Computed values

hexagonal CdEuPb(11-20) surface [P6_3mc], 10.0 Å thick film by PET-OMat-S (machine-learned potential) => surface energy 0.6 J/m2
tetragonal Mg4NbPd5 [P4/mmm] by PBEsol => density of states within about 0.4 eV of the Fermi level 0.380 states/eV per atom
monoclinic ordered W0.5Mo1.5C [P2], neutral interstitial oxygen, 24 atoms per supercell by LDA => density of states within about 0.4 eV of the Fermi level 0.575 states/eV per atom
orthorhombic Cl5CsKNi [Imm2] by PBEsol => magnetic moment 0.1 μB/atom
tetragonal Mg4NiRh [P4/mmm], neutral rhodium-site vacancy, 24-atom supercell, elemental reference states by r²SCAN => formation energy 1.6 eV
BaIrSO [P21/m] by HSE06 (remark: doubtful: it includes the strain energy of another functional's geometry) => formation energy -1.4 eV/atom
SnGeSb4Te8 [C2/m], sheet, 2 layers by rev-vdW-DF2 => ionization potential 4.8 eV
orthorhombic GeHg2Te4 [Fmm2] by r²SCAN => volume 35 Å³/atom
orthorhombic AgMo6 [Fmmm] by PET-OMat-S (machine-learned potential) => formation energy 0.1 eV/atom
tetragonal Co4NiPt5 [P4/mmm] by EAM (force field) => volume 13 Å³/atom
KMgAgS2 [P2/c], neutral O interstitial, 40-atom cell by PBEsol => calculated widest gap near the Fermi level 2.234 eV, calculated gap between filled and empty levels 2.234 eV
tetragonal Ag2In2Sn(100) surface [P4/mbm], 12.3 Å thick film by PBEsol (remark: doubtful: the cells may differ in a second way, such as a distortion that only some of them made, so their differences needn't come from the stated change) => surface energy 0.6 J/m2
rhombohedral CHf2Mg [R3m], boron substitutional on carbon, site fraction 1/7 by LDA => density of states within about 0.4 eV of the Fermi level 0.669 states/eV per atom
MgCu2GeSe4 [I-42m], (100) surface, 11.4 Å film by HISS => calculated band gap 1.8 eV
MnCr2Se4 [Fd-3m] by PBEsol+U => largest spin moment on one atom 4.474 μB
tetragonal gallium arsenide [P4_2/mnm] by PET-OMat-S+D3(BJ) (machine-learned potential) => formation energy -0.2 eV/atom [observed: GaAs (F-43m): formation enthalpy -17 kcal/mol (298 K)]
ScHfZr6 [Amm2], neutral Hf-on-Sc antisite, 32-atom cell by r²SCAN => mean outward shift of the defect site's first shell of neighbours -0.012 Å, largest shift of a host atom 0.018 Å
tetragonal AlRu3Ta2(101) surface [P4/mmm], 11.8 Å thick film by TM (remark: doubtful: it includes the strain energy of another functional's geometry) => surface energy 3.5 J/m2
CaPdGa2Ge [I4mm], (100) surface, 4.1 Å film by PBEsol+SOC (remark: doubtful: it includes the strain energy of another functional's geometry) => surface energy 1.1 J/m2
tetragonal AlBaGa(100) surface [P4/nmm], 4.4 Å thick film by N12-SX (remark: doubtful: it includes the strain energy of another functional's geometry) => surface energy 0.8 J/m2
hexagonal Ca2IrMg3(10-10) surface [P6_3/mmc], 5.1 Å thick film by PBEsol (remark: doubtful) => density of states within about 0.2 eV of the Fermi level 0.816 states/eV per atom
cubic Ni4PdPt [F-43m], neutral interstitial hydrogen, 24 atoms per supercell by vdW-DF-cx => density of states within about 0.4 eV of the Fermi level 1.696 states/eV per atom, spin polarisation near the Fermi level -45.49 %, net spin moment of the cell 10.31 μB, largest spin moment on one atom 0.602 μB
hexagonal titanium trialuminide [P6_3/mmc], neutral aluminum antisite on the titanium site, 48-atom host supercell, Ti-rich regime by r²SCAN => formation energy 2.0 eV
monoclinic ordered GaP0.375As0.625 [Cm], neutral phosphorus antisite on the arsenic site (site 2 of 5), 32-atom supercell, elemental reference states by HSE06 (remark: doubtful: it includes the strain energy of another functional's geometry) => formation energy -0.1 eV
ScCrAs2 [R-3m] by SevenNet-l3i5 (machine-learned potential) => elastic constant C44 55.90 GPa, Poisson's ratio (Hill average) 0.264, longitudinal speed of sound in a polycrystal 4.658 km/s, transverse speed of sound in a polycrystal 2.638 km/s, elastic Debye temperature 329.3 K
trigonal Ge4Ni6Pt [P3m1], antimony substitutional on germanium (site 1 of 4), site fraction 1/12 by HISS => density of states within about 0.4 eV of the Fermi level 0.260 states/eV per atom
tetragonal AlFrGe [P4/nmm], silicon substitutional on germanium, site fraction 1/8 by PBEsol => substitution energy 0.3 eV
B2 RuV [Pm-3m], germanium substitutional on vanadium, doped with 25% germanium by HSE06 (remark: doubtful: the cells may be in different spin or electronic states, so their differences needn't come from the stated change) => density of states within about 0.4 eV of the Fermi level 0.410 states/eV per atom
rhombohedral Al2Mo5Ti [R-3m], gallium substitutional on aluminum, site fraction 1/8 by PBEsol => density of states within about 0.4 eV of the Fermi level 1.104 states/eV per atom
rhombohedral Co3Ni3Ru(11-20) surface [R3m], 3.8 Å thick film by r²SCAN (remark: doubtful) => surface energy 2.5 J/m2
tetragonal Fe4RuTi5 [P4/mmm] by MS-B86bl => density of states within about 0.4 eV of the Fermi level 0.294 states/eV per atom
Hf2ZrIr9 [P4/mmm] by HSEsol => density of states within about 0.4 eV of the Fermi level 0.498 states/eV per atom